crystal  symmetry  case  theory  result
B2CNb2  R-3m, no. 166  spin-orbit: if heavy  isotropic Eliashberg theory in r2SCAN  T_c (isotropic Migdal–Eliashberg) 11.5 K
CdF13H8K7Mg6  P-4m2, no. 115  -  r2SCAN  density 2.89 g/cm3; ΔE vs. competing phases 49 meV per atom; cohesive energy 3.63 eV per atom; density of states at the Fermi level 0.01 per eV per atom
GeSb4SiZn2(112) surface  I-4, no. 82  -  r2SCAN  specific surface energy 0.61 J/m²
Ba2CeO6Pt  Fm-3m, no. 225  -  HSE06  calculated direct gap E_g^dir 3.23 eV